DFT results

According to hybrid DFT (HSE06), O_C in 4H-SiC (4H polytype, charge +1, spin 1/2, on the hexagonal site of C, about Cs symmetry, nucleus: Si with 4 C at 1.87 to 1.89 Å, 2.89 Å from the atom with the most spin, mean of 2 alike) has a ∫(ρ↑ − ρ↓) dV over the atom's Voronoi cell of 0.028 electrons, a s contribution to the site's PAW-sphere spin magnetisation of 0.004 electrons, a p-orbital spin population in the atom's PAW sphere of 0.004 electrons and a d-projected spin magnetization within the atom's PAW sphere of 0.006 electrons.
At the hybrid DFT (HSE06) level, Al on Si's site next to Au on Si's site in diamond cubic Si in Fd-3m (charge -1, spin 1/2, about Cs symmetry, nucleus: Si with 3 Si at 2.32 to 2.36 Å and 1 Au at 2.36 Å, 4.11 Å from the atom with the most spin) shows a ∫(ρ↑ − ρ↓) dV over the atom's Voronoi cell of 0.004 electrons, a s contribution to the site's PAW-sphere spin magnetisation of -0.003 electrons, a p-orbital spin population in the atom's PAW sphere of -0.006 electrons and a d-projected spin magnetization within the atom's PAW sphere of 0.005 electrons.
At the DD-PBE0 on HSE06 geometries level, the Ti_Hf–v_O complex in m-HfO₂ (charge -2, spin 1, on the O site with 4 Hf at a mean 2.20 Å, about C1 symmetry, nucleus: Hf with 7 O at 2.07 to 2.26 Å, 3.39 Å from the atom with the most spin) shows a ∫(ρ↑ − ρ↓) dV over the atom's Voronoi cell of 0.011 electrons.
At the DD-PBE0 on HSE06 geometries level, the C_Si–v_Si complex in quartz (SiO₂) in P3₂21, #154 (charge -3, spin 1/2, about C1 symmetry, nucleus: Si with 4 O at 1.60 to 1.64 Å, 1.6 Å from the atom with the most spin) (remark: HSE06, which gave the structure, may spread the hole too far) shows a ∫(ρ↑ − ρ↓) dV over the atom's Voronoi cell of 0.003 electrons.
According to hybrid DFT (HSE06), the Al_Si–v_N complex in β-Si₃N₄ (charge -1, spin 1/2, on the N site with 3 Si at a mean 1.73 Å, about Cs symmetry, nucleus: Si with 3 N at 1.76 to 1.78 Å, with the most spin) has a ∫(ρ↑ − ρ↓) dV over the atom's Voronoi cell of 0.302 electrons, a s contribution to the site's PAW-sphere spin magnetisation of 0.078 electrons, a p-orbital spin population in the atom's PAW sphere of 0.098 electrons and a d-projected spin magnetization within the atom's PAW sphere of 0.006 electrons.
At the hybrid DFT (HSE06) level, the v_La–v_O complex in hexagonal La₂O₃ in P3̄m1, #164 (charge -2, spin 1/2, on the O site with 4 La at a mean 2.39 Å, about Cs symmetry, nucleus: La with 7 O at 2.35 to 2.71 Å, 3.95 Å from the atom with the most spin, mean of 2 alike) shows a ∫(ρ↑ − ρ↓) dV over the atom's Voronoi cell of 0.001 electrons.
At the hybrid DFT (HSE06) level, the O_As–v_Ga complex in ZB GaAs (charge -1, spin 1/2, about Cs symmetry, nucleus: Ga with 4 As at 2.44 to 2.47 Å, 2.44 Å from the atom with the most spin, mean of 2 alike) shows a ∫(ρ↑ − ρ↓) dV over the atom's Voronoi cell of 0.007 electrons, a s contribution to the site's PAW-sphere spin magnetisation of -0.002 electrons and a d-projected spin magnetization within the atom's PAW sphere of 0.004 electrons.